- bare ruthenium(0001), reaction HfCp(NMe2)3 → C11H22HfN3* + H* (by C-H scission; HfCp(NMe2)3 = (cyclopentadienyl)tris(dimethylamido)hafnium) at a full inhibitor layer of 3-hexyne (bound by hexyne → C6H9* + ½ H2; 3.2 per nm²), supercell area of 1.57 nm²: rev-vdW-DF2//r2SCAN+rVV10 (remark: not checked against measurements; a product has no bond to the surface, and might desorb) reaction energy (from the separated reactants to the adsorbed products) 0.50 eV
- silanol-terminated alpha-cristobalite SiO2 (101) surface, 4.9 OH nm⁻², all single silanols, etch step (*CH2)2(*O)SiF + H(g) → (*CH2)(*O)SiHF + *CH2• (H• breaking the Si-C back bond, from the Si side; CH2 in place of two of the site's O neighbours), cell area 1.63 nm²: HSE06-D3(BJ)//r2SCAN+rVV10 (remark: this method missed its lab check on barriers; semilocal DFT tends to lower or remove radicals' barriers) activation barrier (from the adsorbed state) 0.77 eV, transition-state energy (relative to the separated reactants) 0.74 eV, reverse barrier 0.48 eV, overall barrier (largest rise from any state to a later one) 0.77 eV
- In-Ga-Zn oxide (amorphous, 10:1:1 metal atomic ratio), In atom (bonded to 5 O; to 6 O without the defect; 2.90 Å from the defect) at interstitial H (charge -1; as H on metal; nearest metals In at 1.8 Å, In at 2.1 Å, In at 2.9 Å, In at 2.9 Å and In at 3.2 Å): DFT-r2SCAN (remark: not checked against measurements; a learned potential made the glass; usually not the lowest form at this charge; without the cell's charged background, about 0.2 eV higher per unit of positive charge; with the core hole its sign may differ) initial-state In 1s binding-energy shift (relative to its element's mean in the defect-free film) 0.22 eV, initial-state In 1s binding-energy shift (relative to the same atom without the defect) 0.42 eV
- gas-phase protolysis Ru(dmpd)2 + HCl → Ru(dmpd)Cl + Hdmpd, Hdmpd: 2,4-dimethyl-1,3-pentadiene, dmpd: 2,4-dimethylpentadienyl: ωB97X-D3(BJ) Ru-C distance (reacting bond in the first reactant) 2.15 Å, Ru-C Mayer bond order (reacting bond in the first reactant) 2.79, Hirshfeld charge on the Ru in the first reactant 0.38 e, H-Cl distance (reacting bond in the second reactant) 1.28 Å, H-Cl Mayer bond order (reacting bond in the second reactant) 0.99
- third transition state in the aqueous cleavage of the Si-Si bond of Si(SiH3)F2-SiH3 (a cluster model of silicon) by F⁻, 3 further explicit waters, etchant at 1 mol/L, associative path; at this point: Si-O forms and H transfer: B3LYP-D4/C-PCM Si-Si distance (bond to the leaving group) 4.568 Å, magnitude of the imaginary frequency 119 cm-1, Si-O distance (forming bond) 2.236 Å, angle between the forming bond and the bond to the leaving group 42 degrees
- InGaZnO4 (R3m) containing 3.1×10²¹ cm⁻³ of Hf_Ga defects (25% of Ga sites), non-SOC calculation, crystal with distinct Ga and Zn layers, ordered array of charge-neutral dopants, undoped lattice constants from r2SCAN: TASK on r2SCAN geometries (remark: the same calculation in HSE06 missed its lab check) theoretical change in the band gap on doping (between the host-like band edges) 0.108 eV
- amorphous gallium zinc oxide with an atomic Ga:Zn ratio of 2:1, O atom (neighbours Ga at 1.85 Å (which has 4 O), Ga at 1.90 Å (3 O), Ga at 1.90 Å (4 O); 2.47 Å from the defect) at an O vacancy holding one H (charge +1; as H on metal; the missing O was bonded to 3 Ga; nearest metals Ga at 1.8 Å, Ga at 2.0 Å, Ga at 2.3 Å, Ga at 3.3 Å and Zn at 3.4 Å): DFT-r2SCAN (remark: not checked against measurements; a learned potential made the glass; without the cell's charged background, about 0.2 eV higher per unit of positive charge; with the core hole its sign may differ) initial-state O 1s binding-energy shift (relative to its element's mean in the defect-free film) 1.12 eV, initial-state O 1s binding-energy shift (relative to the same atom without the defect) 0.48 eV
- SiO2/Si3N4 stack (structure 2), N atom (bonded to 3 Si at 1.70 to 1.75 Å; 6.5 Å into the amorphous Si3N4 from the interface) in a stack: r2SCAN ΔSCF on HSE06 geometries (remark: atoms' shifts narrowly missed their lab check; one small model of the interface) core-level N 1s binding-energy shift (relative to the mean line inside the amorphous Si3N4) 0.30 eV
- aqueous [Zr(H2NSO3)(OH)3(H2O)3] complex, capped octahedral, singlet, ligand bound by 1 sulfuryl O; ligand, in any protonation state: sulfamate: ωB97M-V/SMD//B3LYP-D4 with no outer waters Wiberg bond order from Zr to the ligand's sulfuryl O 0.34, lowest Wiberg bond order from Zr to hydroxide 0.79, highest Wiberg bond order from Zr to hydroxide 0.82, lowest Wiberg bond order from Zr to water 0.29, highest Wiberg bond order from Zr to water 0.31
- free-standing ZrO2 slab (parent phase: polar orthorhombic Pca21, orientation: (010), cation layers: 6), polar axis along [001], (1×2) surface cell, no adsorbates: r2SCAN+rVV10 (remark: not checked against measurements; the k-mesh can miss a band edge) ionisation energy (face with the higher vacuum level) 8.08 eV, ionisation energy (face with the lower vacuum level) 7.37 eV, electron affinity (face with the higher vacuum level) 3.96 eV, electron affinity (face with the lower vacuum level) 3.26 eV, theoretical band gap (counting any surface states) 4.12 eV
- H2PO4⁻-assisted hydrolysis of the Si–N bond in Si(NH2)3-NHSiH3 (a silicon nitride cluster model) in aqueous solution, explicit solvation by 3 further H2O, 1 mol dm⁻³ etchant, by an associative mechanism: r2SCAN-D4/SMD//B3LYP-D4 (remark: this method missed its lab check) Gibbs energy of the reactant complex relative to the separated reactants (25 °C) 5.1 kJ/mol, Gibbs energy of the first transition state relative to the separated reactants (Si-O forms, 25 °C) 28.6 kJ/mol, Gibbs energy of the first intermediate relative to the separated reactants (adduct, 25 °C) -1.0 kJ/mol, Gibbs energy of the second transition state relative to the separated reactants (H transfer, 25 °C) -0.7 kJ/mol, Gibbs energy of the second intermediate relative to the separated reactants (adduct, 25 °C) -24.3 kJ/mol, Gibbs energy of the third transition state relative to the separated reactants (H transfer, 25 °C) -14.8 kJ/mol
- monoclinic HfO2, point defect H_i, total magnetic moment 1 μB for q = 0 and 0 μB for q = -1: DFT-HSE06 (remark: one charge is never the lowest (negative U); the host also self-traps holes; from an extrapolated curve; such barriers missed their lab check, and real ones can be far lower) classical capture barrier from the configuration-coordinate curves (hole capture at charge -1) 0.31 eV